Crystal, Space group, System, Method, VBM depth below vacuum [eV]
HgCd3S2Te2, P3m1, "(11-20) slab, 6.5 Å thin film", PBEsol, 5.55
GaAlAsSb, Pmm2, "(010) surface, 14.6 Å film", HSE06, 5.08
InCsBr2, C2/c, "(0 0 1) slab, 13.3 Å thin film", sX-LDA, 4.83
BiYO4, C2/c, "(0 1 0) slab, 5.5 Å thin film", r2SCAN+D3(BJ), 7.22